First-principles data

Co2Ga2IrNi3 (P-4m2), (001)-plane biaxial strain: +0.75% | AM05 | DOS within ~0.2 eV of EF 0.980 states/eV per atom | spin polarization around the Fermi energy -54.70 % | maximum site-projected spin moment 1.499 μ_B
Al2O7Ti2 (C2/m) | DFT (r2SCAN) | ρ 3.461 g/cm3 | average nearest-neighbor distance 1.816 Å | unit-cell parameter a 6.183 Å | length of lattice vector b 8.174 Å | cell length c 5.107 Å | β (conventional cell) 103.4 deg
Cs2NiRhS4 (P2/c) | DFT (PBEsol) | computed Eg 0.00 eV
S3Sb2 (R-3c), P = 1.5 GPa | DFT-LDA | CBM effective mass 0.26 m_e
Hf5Zn2Al (I4/mmm) | PET-MAD-S 1.6 (machine-learned potential) | K0 107 GPa
Ag3Cu4Pt (Pmm2), (100)-plane biaxial strain: +1% | DFT (r2SCAN) | volume 14.3 A^3/atom
BNTi2 (Cmcm), +3% axial strain along [010] at fixed cross-section | DFT (PBEsol) | DOS within ~0.2 eV of EF 0.377 states/eV per atom | strain energy per atom 10.36 meV/atom | uniaxial stress (tension positive) 10.86 GPa
Al4LaMg (F-43m) | MACE-MPA-0 (machine-learned potential) (remark: doubtful: the cell is unstable against strain in DFT) | G_VRH 17.65 GPa | polycrystalline Young's modulus (Hill) 48.13 GPa | C11 81.28 GPa | C12 47.58 GPa | C44 18.20 GPa | νH 0.364